{"compound": "CaIn2SnBi2", "space_group": "Pmc21", "method": "HISS", "theoretical E_gap [eV]": 0.0}
{"compound": "titanium ruthenium silicide TiRu6Si5", "space_group": "No. 65", "system": "(010) facet, 18.7 Å slab", "method": "PBEsol", "theoretical E_gap [eV]": 0.0}
{"compound": "Sc3Rh2Al intermetallic", "space_group": "No. 123", "method": "r2SCAN", "theoretical E_gap [eV]": 0.0}
{"compound": "Pt1 S5 Se1 Sn2", "space_group": "No. 8", "system": "two-dimensional structure, 2L", "method": "HSE06+D3(BJ)", "theoretical E_gap [eV]": 2.1}